formula  space group  case  method  result
BiMg₁₆Si₇O₃₁F  R3m, no. 160  compare: mixture  LDA  DFT-LDA bandgap E_g 4.26 eV
Ta3Hg2C2  R-3m  -  r2SCAN  rigidity modulus 79 GPa; Young modulus 206 GPa
GaTi4Se8I  R3m  -  r2SCAN+rVV10  density ρ 3.77 g cm⁻³; ΔE vs. competing phases 117 meV per atom; cohesive energy 4.35 eV/atom; electronic DOS g(E_F) 0.29 per eV per atom
YThCo₁₀  Cmmm, no. 65  -  r2SCAN  magnetic moment per atom 1.26 μ_B/atom
Cs₂NaAl₂AsSe₃  Pnma, no. 62  -  HSE06  calculated energy gap 2.76 eV
ordered ReTe₁.₂₅S₀.₇₅  R3m, no. 160  -  r2SCAN+rVV10  magnetic moment per atom 0.00 μ_B/atom
Pd6InSnB  F-43m  -  r2SCAN  E_f -0.47 eV/atom
HfZr₂C₂ (11-1)  C2/c, no. 15  -  r2SCAN  specific surface energy 2.13 J/m²